1. rhombohedral In2CdCs4Cl12 (space group R-3m, #166), in the unit cell of Cs4CdBi2Cl12: HSE06 calculated smallest direct gap 3.077 eV
2. cubic RbCs2AsF6 (space group Fm-3m, #225), +1.2% (110) biaxial strain: HSE06 calculated smallest direct gap 5.835 eV, energy relative to the unstrained cell 0.548 meV/atom, mean in-plane stress, positive in tension 0.488 GPa
3. CaAg2GeS3Se (space group P21): GGA-PBEsol calculated smallest direct gap 1.089 eV
4. monoclinic LiCsTeBr4Cl2 (space group C2, #5): r²SCAN calculated smallest direct gap 2.983 eV